DFT results

Y2AuSn (space group Fm-3m) by r2SCAN+rVV10 => mass per unit volume 8.33 g/cm^3, ΔE vs. competing phases 128 meV per atom, E_coh per atom 4.80 eV atom⁻¹, density of states at the Fermi energy 0.66 per eV per atom
Bi3CuLa5 (space group #193) by r²SCAN => mass per unit volume 8.07 g/cm^3, E_coh per atom 4.27 eV atom⁻¹, density of states at the Fermi energy 0.77 per eV per atom
Ag2MgGeSe4 (space group I-4) by HSE06 => computed E_g^dir 1.56 eV
CrNi2Se4 (space group #74) by Meep, on r2SCAN => wire grid polarizer contrast ratio at 365 nm 19.9 dB, transmittance of the wire-grid polariser at a wavelength of 365 nm 65 %
In2Te2S (space group Cc), temperature: 300 by r2SCAN+rVV10 => largest eigenvalue of κ_lat (r2SCAN, phonon BTE, T = 300 K) 2.92 W m-1 K-1, average LTC at 300 K excluding isotope scattering, from r2SCAN Boltzmann transport calculations 2.22 W m-1 K-1, 4-phonon to total scattering rate ratio for heat-carrying modes (phonon BTE, r2SCAN, 300 K) 13.5 %, phonon mean free path at 50% cumulative lattice thermal conductivity at 300 K (BTE, r2SCAN) 53.2 nm, κ_L along a at 300 K (BTE, r2SCAN) 2.63 W m-1 K-1, lattice contribution to the thermal conductivity along b at 300 K (Boltzmann transport, r2SCAN meta-GGA) 1.60 W m-1 K-1
Sr3P4 (space group #43) by Boltzmann equation in r2SCAN => r2SCAN BTE coherent share of κ_lat at 300 K 6.38 %, highest-to-lowest directional ratio of lattice thermal conductivity κ_l at 300 K obtained by solving the BTE with r2SCAN force constants 1.27, minimum over directions of the lattice thermal conductivity κ_l at 300 K from r2SCAN Boltzmann transport 2.03 W m-1 K-1, mean relative spectral width of the phonon modes at 300 K from Boltzmann transport theory at the r²SCAN level 2.24 %, directionally averaged lattice thermal conductivity κ_L at 300 K from the r2SCAN phonon BTE 2.33 W m-1 K-1
ordered Ba0.5Sr0.5O2 (space group #12) by a photodiode's simulation (drift-diffusion, with HSE06's gap and AMSET on r2SCAN's bands) => photodiode f_3dB 0.67 GHz, bandwidth × quantum efficiency 0.67 GHz, saturation photocurrent density 101.5 A/cm², QE (λ = 193 nm) 100 %
TlAs3O8 (space group #147) by HSE06, of the electrons alone, at long wavelengths => birefringence 0.012, optical refractive index 1.763
MnSn2 (space group I4/mcm) by r²SCAN => compression modulus 56 GPa
MnMg2F6 (space group #162) by Boltzmann equation in r2SCAN (remark: without scattering by spins) => highest-to-lowest directional ratio of lattice thermal conductivity κ_l at 300 K obtained by solving the BTE with r2SCAN force constants 1.28, minimum over directions of the lattice thermal conductivity κ_l at 300 K from r2SCAN Boltzmann transport 6.77 W m-1 K-1, average lattice thermal conductivity at 300 K (r2SCAN) 8.01 W m-1 K-1
KMn(CO3)2 (space group P-1) by r2SCAN+U => highest zone-centre vibrational wavenumber excluding the longitudinal-optical (LO) shift 1500 1/cm, strongest IR peak intensity normalized to the sum of all IR intensities 47 %, integrated molar absorption coefficient of the strongest IR line 4676 km/mol per formula unit, summed intensity of all IR-active modes per unit volume 80.89 km/mol per Å³, strongest IR peak wavenumber 1295 1/cm
Mg2Te3O8 (space group #15), temperature: 300, mass of: Mg, mass: 65.4 by Boltzmann equation in r2SCAN, with Mg's mass set to 65.4 => average lattice thermal conductivity at 300 K (BTE, r2SCAN) with the atomic mass of one element changed 2.98 W m-1 K-1, lattice thermal conductivity along the most conductive direction at 300 K (BTE, r2SCAN, atomic mass of one element changed) 3.68 W m-1 K-1, smallest principal component of the lattice thermal conductivity tensor at 300 K from the Boltzmann transport equation with r²SCAN and a modified mass for one element 2.63 W m-1 K-1, r2SCAN-BTE phonon thermal conductivity anisotropy factor (highest/lowest direction) at 300 K after changing the atomic mass of one element 1.40, mean phonon thermal conductivity of the isotopically pure crystal at 300 K from the Boltzmann transport equation in r2SCAN, with the mass of one element altered 3.00 W m-1 K-1, mean phonon Γ/ω at 300 K (r2SCAN BTE, atomic mass of one species altered) 2.40 %
Sn2CdAs2 (space group #166) by r2SCAN+rVV10 => E_form -0.1 eV atom⁻¹
AlS (space group R3m) by r²SCAN => mass per unit volume 2.16 g/cm^3, ΔE vs. competing phases 18 meV per atom, E_coh per atom 4.29 eV atom⁻¹
Sc6CAs2 (space group P21/c), (011) surface by r²SCAN => E_surf 1.2 J/m²
Mg3BO3F3 (space group #176) by DD-r2SCANH => computed band gap E_g 10.5 eV
Li4TiO4 (space group Cmcm) by HSE06 => computed E_g^dir 6.62 eV, mass per unit volume 2.61 g/cm^3, ΔE vs. competing phases -13 meV per atom
cubic rubidium hexafluorogermanate (space group #225) by HSE06 => net magnetic moment μ 0.0 μB per atom
Sr2CdSbP (space group Cmc21), (021) surface by r2SCAN+rVV10 (remark: may be polar) => E_surf 0.8 J/m²
CoNd5Te2 (space group #140), double counting: fixed, bands: r2scan, kelvin: 600 by r2SCAN+DMFT at 600 K with a fixed double counting => relative change in resistivity for a tenfold reduction in the assumed scattering rate 71 %
(1 1 2)-oriented PtNbSi surface (space group #62) by r²SCAN => E_surf 2.0 J/m²
Ta4Sr5O15 (space group #165) by a fit to the RPA's screening (on r2SCAN's bands) => inverse screening length μ 1.40 Å⁻¹
MoIn3O7 (space group #4) by r2SCAN+U => compression modulus 160 GPa
CaV4S8 (space group Cm) by r²SCAN (remark: the magnetic order is undecided) => maximum magnetic moment on an individual atom 1.57 μ_B, magnetisation μ_0M 0.26 T, energy advantage of parallel spin alignment over the best alternative arrangement 0.0 meV per magnetic atom